Computed values

- transition state for H diffusion into Al-terminated NiAl(100), 1.5 H atoms/nm², between its most stable site up to 2.15 Å deep and that 2.15 to 4.3 Å deep: rev-vdW-DF2 H local-mode frequency, lower of two normal to the migration path, host frozen 833 cm-1, higher of the two H vibrational frequencies perpendicular to the path (host atoms fixed) 1562 cm-1
- one additional H atom incorporated in an amorphous Ta50Si20N30 matrix, in one cell, at the most stable site, with nearby atoms Ta 1.88, Ta 1.91, Ta 1.95 Å away: DFT (r2SCAN) (remark: a learned potential made the glass) frequency of the lowest of three localized H vibrations with the host held fixed 886 cm-1, vibrational wavenumber of H in the frozen host (intermediate of three modes) 1423 cm-1, H vib. freq. (highest of 3, fixed host) 1556 cm-1